DFT results

crystal & symmetry & theory & result \\
\hline
9R Li & R-3m & DFT-r2SCAN & average Bader volume of Li 5.0 Å3 \\
SrPdBi & P6$_3$/mmc & r2SCAN+rVV10 & average Bader volume of Sr 20.4 Å3; average Bader volume of Pd 28.0 Å3; average Bader volume of Bi 36.5 Å3 \\
LuNiF6 & C2/m & r2SCAN+U & average Bader volume of Lu 12.0 Å3; average Bader volume of Ni 6.9 Å3; average Bader volume of F 15.4 Å3 \\
4H-silicon carbide & P6$_3$mc & DFT-r2SCAN & average Bader volume of Si 4.3 Å3; average Bader volume of C 16.4 Å3 \\